First-principles data

Cs2Ag2SrI6 in C2/m; r2SCAN+rVV10; mean Bader atomic volume of cesium: 43.9 Å3; mean Bader atomic volume of silver: 25.0 Å3; mean Bader atomic volume of strontium: 20.3 Å3; mean Bader atomic volume of iodine: 55.3 Å3
Ba4Ag in P4/nbm; r2SCAN meta-GGA; mean Bader atomic volume of barium: 54.2 Å3; mean Bader atomic volume of silver: 53.4 Å3
tetragonal MgHfCo2 in P4/mmm, no. 123; r2SCAN meta-GGA; mean Bader atomic volume of magnesium: 5.7 Å3; mean Bader atomic volume of hafnium: 13.8 Å3; mean Bader atomic volume of cobalt: 20.4 Å3
hexagonal Sr2NiZn2P3 in P6_3/mmc, no. 194; r2SCAN meta-GGA; mean Bader atomic volume of strontium: 18.4 Å3; mean Bader atomic volume of nickel: 17.1 Å3; mean Bader atomic volume of zinc: 14.1 Å3; mean Bader atomic volume of phosphorus: 26.4 Å3
triclinic CuTiF6 in P-1, no. 2; r2SCAN+U; mean Bader atomic volume of copper: 8.7 Å3; mean Bader atomic volume of titanium: 6.5 Å3; mean Bader atomic volume of fluorine: 14.3 Å3
tetragonal CrRh5Pt2 in I4/mmm, no. 139; r2SCAN meta-GGA; mean Bader atomic volume of chromium: 9.5 Å3; mean Bader atomic volume of rhodium: 14.2 Å3; mean Bader atomic volume of platinum: 15.7 Å3
η-Zr3Zn3O; r2SCAN meta-GGA; mean Bader atomic volume of zirconium: 16.2 Å3; mean Bader atomic volume of zinc: 17.1 Å3; mean Bader atomic volume of oxygen: 10.3 Å3
ScIrPtIn in I-4m2; r2SCAN meta-GGA; mean Bader atomic volume of scandium: 9.6 Å3; mean Bader atomic volume of iridium: 21.7 Å3; mean Bader atomic volume of platinum: 21.3 Å3; mean Bader atomic volume of indium: 15.0 Å3
hexagonal Ni6Ge2Si in P-62m, no. 189; r2SCAN meta-GGA; mean Bader atomic volume of nickel: 11.3 Å3; mean Bader atomic volume of germanium: 13.3 Å3; mean Bader atomic volume of silicon: 9.7 Å3
monoclinic CuMgMn3O8 in C2/m, no. 12; r2SCAN+U; mean Bader atomic volume of copper: 8.9 Å3; mean Bader atomic volume of magnesium: 4.8 Å3; mean Bader atomic volume of manganese: 6.7 Å3; mean Bader atomic volume of oxygen: 13.6 Å3
monoclinic Co5(TeO3)4Cl2 in C2/c, no. 15; r2SCAN+U+rVV10; mean Bader atomic volume of cobalt: 9.7 Å3; mean Bader atomic volume of tellurium: 19.8 Å3; mean Bader atomic volume of chlorine: 28.5 Å3; mean Bader atomic volume of oxygen: 13.0 Å3
monoclinic Pd3Pt4Zn2 in C2/m, no. 12; r2SCAN meta-GGA; mean Bader atomic volume of palladium: 14.9 Å3; mean Bader atomic volume of platinum: 16.6 Å3; mean Bader atomic volume of zinc: 10.8 Å3
La2Pt4In3Ge in P-4m2; r2SCAN meta-GGA; mean Bader atomic volume of lanthanum: 22.9 Å3; mean Bader atomic volume of platinum: 25.7 Å3; mean Bader atomic volume of indium: 18.2 Å3; mean Bader atomic volume of germanium: 18.3 Å3
orthorhombic MnNi3 in Pmmn, no. 59; r2SCAN meta-GGA; mean Bader atomic volume of manganese: 10.2 Å3; mean Bader atomic volume of nickel: 11.6 Å3
orthorhombic Y3Fe in Pnma, no. 62; r2SCAN meta-GGA; mean Bader atomic volume of yttrium: 23.7 Å3; mean Bader atomic volume of iron: 37.2 Å3
spinel ZnSc2S4; r2SCAN meta-GGA; mean Bader atomic volume of zinc: 13.6 Å3; mean Bader atomic volume of scandium: 10.0 Å3; mean Bader atomic volume of sulfur: 27.7 Å3
cubic NpN2 in Fm-3m, no. 225; r2SCAN meta-GGA; mean Bader atomic volume of neptunium: 14.1 Å3; mean Bader atomic volume of nitrogen: 10.9 Å3
monoclinic Sr3Ti5O12 in C2/c, no. 15; r2SCAN+U; mean Bader atomic volume of strontium: 16.0 Å3; mean Bader atomic volume of titanium: 8.3 Å3; mean Bader atomic volume of oxygen: 14.9 Å3
monoclinic C8H5Cl2NO in P2_1/c, no. 14; r2SCAN+rVV10; mean Bader atomic volume of carbon: 9.6 Å3; mean Bader atomic volume of hydrogen: 5.9 Å3; mean Bader atomic volume of oxygen: 17.8 Å3; mean Bader atomic volume of nitrogen: 14.7 Å3; mean Bader atomic volume of chlorine: 29.7 Å3
orthorhombic Nb4MoRu3 in Pmmm, no. 47; r2SCAN meta-GGA; mean Bader atomic volume of niobium: 13.6 Å3; mean Bader atomic volume of molybdenum: 17.2 Å3; mean Bader atomic volume of ruthenium: 18.7 Å3
Ni3Cu2Ge2 in R-3m; r2SCAN meta-GGA; mean Bader atomic volume of nickel: 11.1 Å3; mean Bader atomic volume of copper: 11.9 Å3; mean Bader atomic volume of germanium: 13.8 Å3
tetragonal Zr5Rh in P4/mmm, no. 123; r2SCAN meta-GGA; mean Bader atomic volume of zirconium: 20.8 Å3; mean Bader atomic volume of rhodium: 23.1 Å3
V2Te3 in P21/m; r2SCAN meta-GGA; mean Bader atomic volume of vanadium: 12.2 Å3; mean Bader atomic volume of tellurium: 33.7 Å3
tetragonal Lu2Mo3O12 in P-42_1m, no. 113; r2SCAN meta-GGA; mean Bader atomic volume of lutetium: 12.1 Å3; mean Bader atomic volume of molybdenum: 11.4 Å3; mean Bader atomic volume of oxygen: 17.0 Å3